At the r2SCAN meta-GGA level, Ni3CuGa (Pnma) (remark: the magnetic order is undecided) shows a net spin moment of 0.1 μB/atom.
At the HSE06 hybrid DFT level, ZnSb2 (No. 96) shows a cell volume per atom of 32 A^3/atom.
According to r2SCAN+rVV10, Bi2SrO6 (No. 162) has a D_calc of 7.03 g/cm³, a formation energy with respect to competing phases of 34 meV/atom and a cohesive energy of 4.23 eV per atom.
In the lab, Y2SiO5 (X2, C2/c) shows a bulk modulus of 108 GPa (ceramic). According to r2SCAN meta-GGA, Y2SiO5 (No. 15) has a bulk modulus B_0 of 132 GPa.
According to r2SCAN meta-GGA, a Mo2La5O12(0 0 1) slab (No. 12) (remark: may be polar) has a surface energy of 1.1 J/m2.
At the r2SCAN meta-GGA level, h-Al2Ti shows a modulus of elasticity in shear of 90 GPa and a Young modulus of 215 GPa.
As measured, SiC (phase not stated) has a mean surface energy of 2.8 J/m² (ceramic). According to r2SCAN meta-GGA, a wurtzite SiC(10-10) slab has a surface energy of 2.6 J/m2.
According to r2SCAN+rVV10, half-Heusler YPdBi (F-43m) has a D_calc of 9.10 g/cm³, a formation energy with respect to competing phases of -137 meV/atom and a cohesive energy of 4.83 eV per atom.
According to r2SCAN meta-GGA, HfScSb (No. 139) has an E_f of -0.7 eV per atom.
At the r2SCAN meta-GGA level, Mo24W7Ge (No. 225) shows a net spin moment of 0.0 μB/atom.
According to r2SCAN meta-GGA, Ga2Fe5Si (No. 139) has a maximum local magnetic moment of 2.62 Bohr magnetons, a μ_0M of 0.00 T, an abs(P(E_F)) of 0.00 % and a lowest energy among non-FM spin configurations, referenced to FM of -37 meV per magnetic atom.
At the r2SCAN+rVV10 level, interstitial Cl in BiIn2Te3 (Immm) shows a volume change on inserting one Cl atom of 47.3 Å³ and a total magnetic moment of the cell with one extra Cl atom relative to the pristine cell of 0.00 Bohr magnetons.
At the r2SCAN+rVV10 level, a neutral Zn vacancy in Zn3AgTh2 (No. 25) (Zn-rich) shows a defect formation energy of 1.4 eV.
According to r2SCAN meta-GGA, an Al3Hf4(11-21) slab (No. 191) has an electron work function of 4.0 eV.
According to r2SCAN+rVV10, CrBi14O24 (No. 1) has a net spin moment of 0.0 μB/atom.
According to RPBE, a NiCoTi2(1 1 0) slab (No. 123) has a RPBE molecular adsorption energy of CO2 of -1.81 eV.
At the rev-vdW-DF2 level, YCI (C2/m) shows an E_f of -0.9 eV per atom.
At the r2SCAN meta-GGA level, HgKSb (No. 194) shows a modulus of elasticity in shear of 15 GPa and a Young modulus of 37 GPa.
At the HSE06 hybrid DFT level, IrCa4O6 (No. 167) shows a theoretical smallest direct gap of 1.34 eV.
At the r2SCAN meta-GGA level, Ta2SrBa3O9 (No. 164) shows a D_calc of 7.16 g/cm³, a formation energy with respect to competing phases of -18 meV/atom and a cohesive energy of 6.57 eV per atom.
At the RPBE level, a γ-AgMgSb(1 1 0) slab (slab: large) shows an OOH adsorption energy (RPBE) of 2.503 eV.
According to r2SCAN meta-GGA, Ta4GeB (P4/mcc) has a bulk modulus B_0 of 232 GPa.
At the r2SCAN meta-GGA level, W4Nb5 (No. 164) shows a D_calc of 13.13 g/cm³, a formation energy with respect to competing phases of 4 meV/atom, a cohesive energy of 7.15 eV per atom and a DOS(E_F) of 0.77 per eV per atom.
According to r2SCAN+rVV10, the (11-1) surface of LiYb2Cl5 (C2/c) has a surface energy of 0.5 J/m2.
According to HSE06 with spin-orbit coupling where it matters, over all directions, Mg2Ge3O8 (No. 166) has an average electron effective mass of 0.33 m₀.
According to r2SCAN meta-GGA, the (102) surface of Ni15ZnGe4 (P4/mmm) has a surface energy of 2.4 J/m2.
At the r2SCAN meta-GGA level, an In5As3Se3(0 0 1) slab (No. 8) (remark: may be polar) shows a surface energy of 0.6 J/m2.
At the r2SCAN meta-GGA level, a RhRu4FeTi2B2(1 0 -1) slab (No. 10) shows a r²SCAN adsorption energy of H2O of -1.07 eV, a r²SCAN adsorption energy of NH3 of -1.29 eV and a r²SCAN relative adsorption energy ΔΔE_ads(H2O − NH3) of 0.213 eV.
According to r2SCAN+rVV10, LaOs2As2 (P4/nmm) (no spin) has a cell volume per atom of 18 A^3/atom.
According to r2SCAN meta-GGA, a Nb2P4O15(0 1 2) slab (No. 4) (remark: may be polar) has a surface energy of 0.8 J/m2.
At the r2SCANh level, Li16Tl15MgZn16S32 (P1) shows a cell volume per atom of 21 A^3/atom.
According to r2SCAN meta-GGA, a Ga8Mg16AsP7N32(1 0 0) slab (No. 8) has a surface energy of 1.6 J/m2.